| formula | symmetry | system | theory | remark | result |
|---|---|---|---|---|---|
| H2Cd2O3 | P-3m1 | - | BEEF-vdW | - | theoretical energy gap 0.79 eV |
| CsIO3 | R3m | -1.6% biaxial strain in the (0001) plane | DFT (PBEsol) | doubtful: two programs disagree under PBEsol | hole effective mass (harmonic mean over directions) 0.628 m_e |
| MnTe5F | P-1 | - | SCAN+rVV10 | - | average DOS within approximately ±0.2 eV of the Fermi level 0.265 states/eV per atom; spin polarisation in the vicinity of the Fermi level 55.17 %; largest single-site spin moment (m_max) 4.268 μB |
| CuNiSn | P-62m | - | MACE-MPA-0 (machine-learned potential) | - | heat of formation 0.03 eV per atom |
| NbW7 | P4/mmm | at 4 GPa | hybrid DFT (HSE06) | - | cell volume per atom 15.8 Å^3/atom |
| Cu3AgPb2S4Se2 | P1 | - | PET-OMat-S (machine-learned potential) | - | bulk modulus 54 GPa |
| Ga2Se2Te | I41md | +0.75% biaxial strain in the (001) plane | evGW0@r2SCAN | - | theoretical energy gap 3.17 eV |
| Ba4SbO6 | R-3c | - | hybrid DFT (HSE06) | without LO-TO splitting | maximum zone-center phonon frequency (no LO-TO splitting) 408 cm^-1 |